{"compound": "BaSrC2O6", "space_group": "P21/m", "method": "DFT-PBEsol", "Debye temperature derived from elastic moduli [K]": 324.9}
{"compound": "Ba4CaBi2O2", "space_group": "P4/mmm", "method": "MACE-MPA-0 (machine-learned potential)", "Debye temperature derived from elastic moduli [K]": 177.6}
{"compound": "tetragonal PbMgCs₂S₄", "space_group": "No. 121", "method": "DFT-PBEsol", "Debye temperature derived from elastic moduli [K]": 176.7}
{"compound": "trigonal Sr₃Se₂Te", "space_group": "No. 164", "method": "DFT (LDA)", "Debye temperature derived from elastic moduli [K]": 252.8}
{"compound": "tetragonal Al₄Ir₆VTa", "space_group": "No. 139", "method": "SOGGA", "Debye temperature derived from elastic moduli [K]": 433.8}
{"compound": "orthorhombic NiZrSi", "space_group": "No. 62", "method": "DFT (r2SCAN)", "Debye temperature derived from elastic moduli [K]": 539.9}
{"compound": "orthorhombic Ga₄In₂PAs₅", "space_group": "No. 25", "method": "DFT-PBEsol", "Debye temperature derived from elastic moduli [K]": 306.5}
{"compound": "trigonal Be₂LiKAs₂", "space_group": "No. 164", "method": "DFT-PBEsol", "Debye temperature derived from elastic moduli [K]": 388.8}
{"compound": "tetragonal SnGa₂MgN₄", "space_group": "No. 121", "method": "DFT-PBEsol", "Debye temperature derived from elastic moduli [K]": 533.7}
{"compound": "tetragonal CsFr₂H₃", "space_group": "No. 139", "method": "LDA+SOC", "Debye temperature derived from elastic moduli [K]": 129.8}
{"compound": "rhombohedral SnPb₃O₆", "space_group": "No. 148", "method": "DFT-PBEsol", "Debye temperature derived from elastic moduli [K]": 311.9}
{"compound": "monoclinic BiLiRbCs", "space_group": "No. 11", "method": "DFT-PBEsol", "Debye temperature derived from elastic moduli [K]": 111.6}
{"compound": "orthorhombic Pd₅AgTa₄", "space_group": "No. 65", "method": "DFT-PBEsol", "Debye temperature derived from elastic moduli [K]": 309.9}
{"compound": "W3Ni2", "space_group": "C2/m", "method": "DFT-PBEsol", "Debye temperature derived from elastic moduli [K]": 366.3}
{"compound": "triclinic CsSeO₄", "space_group": "No. 2", "method": "hybrid DFT (HSE06)", "Debye temperature derived from elastic moduli [K]": 150.4}
{"compound": "monoclinic GaInCr₂O₆", "space_group": "No. 6", "method": "DFT (r2SCAN)", "Debye temperature derived from elastic moduli [K]": 495.4}